Formula; Space group; Case; Theory; Remark; Result
BaSr2NiO4; C2/c; at 2.5 GPa; r2SCAN+rVV10; -; largest on-site spin moment 1.370 Bohr magnetons
stannite-type CuMn2InSe4; I-42m; -0.75% biaxial strain in the (001) plane; PBEsol; -; "largest on-site spin moment 3.991 Bohr magnetons; elastic strain energy 0.410 meV per atom; ⟨σ∥⟩ (tension positive) -0.372 GPa"
Ba2CoGe; Cm; -; BEEF-vdW; doubtful; largest on-site spin moment 0.592 Bohr magnetons
YMoO3; Pnma; -1.2% uniaxial strain along [001]; r2SCAN+D3(BJ)-ATM; not the ground state; largest on-site spin moment 1.890 Bohr magnetons
Ba2IrZnO6; Fm-3m; +2% biaxial strain in the (001) plane, other dimensions held; SCAN+rVV10; not the ground state; largest on-site spin moment 1.510 Bohr magnetons
orthorhombic gadolinium scandate; -; -2% uniaxial strain along [001]; HSE06; -; "largest on-site spin moment 6.926 Bohr magnetons; elastic strain energy 3.591 meV per atom; uniaxial stress σ (positive in tension) -4.514 GPa"
MgV2O5; Cmcm; -; TASK; -; largest on-site spin moment 1.133 Bohr magnetons
xenotime-type gadolinium orthoarsenate; -; -; r2SCAN; -; largest on-site spin moment 6.937 Bohr magnetons